Computed values

crystal  space group  system  theory  remark  formation enthalpy [eV/atom]
Ge₂NiTi  Pmn2₁  -  GGA-PBEsol  -  -0.39
In4Al4As3PSb4  R3m  -  SevenNet-l3i5+D3(BJ) (machine-learned potential)  -  -0.17
AlGa₃In₄N₈  Pm  -  SevenNet-0 (machine-learned potential)  -  -0.28
TaNbTeSe7  P1  -  r²SCAN  -  -0.54
Mo4AlCrN6  R3  -  PET-OMat-S (machine-learned potential)  -  -0.50
Mg2CdZnO4  Pmm2  -  r²SCAN  -  -2.11
AgInS2  Pna21  -  PET-MAD-S 1.6+D3(BJ) (machine-learned potential)  -  -0.62
MgPb  C2/m  -  PET-OMAD-S (machine-learned potential)  -  -0.08
ThGe2  Cmmm  -  SevenNet-l3i5 (machine-learned potential)  -  -0.63
PtSe₈SnZr₂  -  atomically thin sheet  SCAN  doubtful: it includes the strain energy of another functional's geometry  -0.87
CTiZr  R3m  -  PET-OMAD-S (machine-learned potential)  -  -0.66
CdO₆SnTiZn  R3  -  GGA-PBEsol  -  -1.95